Simulation summary

We ran HSE06 on Mg5Ag6Cd [Immm] and found that its theoretical E_gap is 0.00 eV. We ran PBEsol on CoRu2Sb [Fm-3m] (under biaxial strain of +2% in the (111) plane) and found that its electronic DOS in a window of about ±0.2 eV centered on the Fermi energy is 1.053 states/eV per atom, its mean Fermi velocity ⟨v_F⟩ is 2.108 10⁵ m/s, its spin polarization near the Fermi level is -42.40 %, its largest local magnetic moment (spin contribution) is 1.813 μB, its MCA energy (positive for easy-axis anisotropy) is -0.030 meV per atom and its uniaxial magnetocrystalline anisotropy constant K_u (positive for easy axis) is -0.329 MJ/m³. When UCoAl [P-62m] (+2.25% biaxial strain in the (0001) plane) is calculated with r²SCAN (remark: doubtful), the electronic DOS in a window of about ±0.2 eV centered on the Fermi energy is 0.719 states/eV per atom and the spin polarization near the Fermi level is 2.84 %. We ran PBEsol+DMFT on VSn3Se5Te3 [P3m1] and found that its long-time d-shell moment in the paramagnet (maximum over sites) is 1.936 μB, its largest instantaneous d-shell magnetic moment is 2.455 μB and its quasiparticle mass enhancement factor m*/m_b is 2.622. We ran PBEsol on ScAlTa2O8 [P2] (lattice fixed to that of LuAlTa2O8) and found that its theoretical minimum vertical band gap is 3.629 eV. When Cu9Zn2Ge [P4/mmm] is calculated with MACE-MPA-0 (machine-learned potential), the elastic stiffness coefficient c44 is 66.76 GPa, the ν_VRH is 0.353, the longitudinal sound velocity v_l (polycrystalline) is 4.492 km s⁻¹, the transverse elastic wave velocity in the polycrystal is 2.139 km s⁻¹ and the Debye temperature from elastic constants is 308.2 K. We ran DD-r2SCANH on YBiO4 [I4_1/amd] and found that its theoretical E_gap is 2.83 eV. When C8H7PO2 [P2_1] is calculated with rVV10 (remark: doubtful), the hole effective mass (harmonic mean over directions) is 8.969 m_e. When Ba2SrI6 [P-62m] (ε_[11-20] = +0.8%, uniaxial) is calculated with vdW-DF-cx, the energy difference ΔE with respect to the unstrained lattice is 0.243 meV per atom and the σ_uniaxial (tensile > 0) is 0.246 GPa. We ran r²SCAN on LaAlTiO5 [C2/c] (under biaxial strain of +1.5% in the (001) plane) and found that its theoretical minimum vertical band gap is 4.012 eV. We ran PBEsol+SOC on VZnGa [P6_3/mmc] (pressurized to 1.5 GPa) and found that its net magnetic moment μ is 0.34 Bohr magnetons per atom. When LaYbSe2S [Cmc2_1] (ε_[010] = +1.5%, uniaxial) is calculated with HSE06 (remark: 4f levels left out), the theoretical minimum vertical band gap is 1.751 eV, the energy difference ΔE with respect to the unstrained lattice is 1.106 meV per atom and the σ_uniaxial (tensile > 0) is 0.945 GPa. We ran TASK on ReCl6 [P-31m] (-1% biaxial strain in the (0001) plane) and found that its net magnetic moment μ is 0.14 Bohr magnetons per atom. We ran PBEsol on CoIn4Cu5 [P3m1] (remark: doubtful) and found that its spin polarization near the Fermi level is -32.83 %. When pyrochlore-type In2Si2O7 ([001]–[110] shear strain: +1.8%) is calculated with PBEsol (remark: doubtful), the hole effective mass (harmonic mean over directions) is 1.610 m_e. When ordered RhSbSe0.25S0.75 [R3] (biaxially strained by +3% in the (0001) plane, cell otherwise fixed) is calculated with PBEsol (remark: doubtful), the electron band mass is 0.36 m_e. When Al2Ga3N3As2 [C2] (under biaxial strain of +3% in the (001) plane) is calculated with GLLB-SC, the theoretical E_gap is 1.79 eV. We ran HSE06 on ordered In0.2Al0.8As0.2Sb0.8 [I-4] (pressurized to 1 GPa) and found that its bulk elastic modulus is 61 GPa. When ZrAgZn [P-62m] is calculated with r²SCAN, the mass density is 8.021 g/cc, the mean NN distance is 2.690 Å, the unit-cell parameter a is 6.674 Å, the length of lattice vector c is 4.259 Å and the ⟨d_NN⟩ (Zn site, 12-fold coordination) is 2.934 Å. We ran PBEsol on MgSc3S [Cmmm] and found that its heat of formation is -0.75 eV per atom. When In2AlBN4 [Pm] is calculated with LDA (remark: doubtful: it includes the strain energy of another functional's geometry), the heat of formation is -0.78 eV per atom. When ordered In0.75Ga0.25Te0.25Se0.75 [Pm] (Pm ordering, 39% unlike pairs) is calculated with LDA (remark: doubtful: it includes the strain energy of another functional's geometry), the heat of formation is -0.40 eV per atom. When TaNbPt4 [P-3m1] is calculated with PBEsol, the electronic DOS in a window of about ±0.4 eV centered on the Fermi energy is 1.036 states/eV per atom. We ran r²SCAN on TiCoGe [P-62m] and found that its R(589 nm) is 56.37 %, its refractive index at 589 nm is 3.424, its refractive index at 193 nm is 1.865 and its imaginary part of the refractive index at 193 nm is 2.006.